DFT results

Q: What does LDA give for As_Ge in 2H-GeSi (1 in 18) (remark: doubtful: it includes the strain energy of another functional's geometry)?
A: The substitutional energy is 0.56 eV.

Q: What does PBEsol give for As_Te (next to 3 Sb and 3 Te) in GeSb2Te4 (GST124) [R-3m, rhombohedral] (1 in 16)?
A: The substitutional energy is 0.02 eV.

Q: What does PET-OMAD-S (machine-learned potential) give for As_Si (site 2 of 5) in Ge9Si5 [Cm, monoclinic] (1 in 15)?
A: The substitutional energy is 0.48 eV.

Task: estimate the PET-OMat-S+D3(BJ) (machine-learned potential) result for Hf_Nb in AsNbPTa [Pc, monoclinic] (1 in 8).
Answer: substitutional energy -0.45 eV

Task: estimate the r²SCAN result for Si_Al in AlAsGa2Sb2 [P3m1, trigonal] (1 in 4) (remark: doubtful).
Answer: substitutional energy 1.40 eV

Task: estimate the PBE+D3(BJ) result for Cl_Se (next to 3 Mo) in Mo3S5Se3W [Pm, monoclinic] (1 in 6).
Answer: substitutional energy 0.78 eV

Task: estimate the r2SCAN+D3(BJ) result for Bi_Ti in N3Nb2Ti [P21/m, monoclinic] (1 in 4) (remark: doubtful: it includes the strain energy of another functional's geometry).
Answer: substitutional energy 8.08 eV

Q: What does PBE give for Pb_Ag in AgAlLi5Sn [R3m, rhombohedral] (1 in 4) (remark: doubtful: it includes the strain energy of another functional's geometry)?
A: The substitutional energy is 0.48 eV.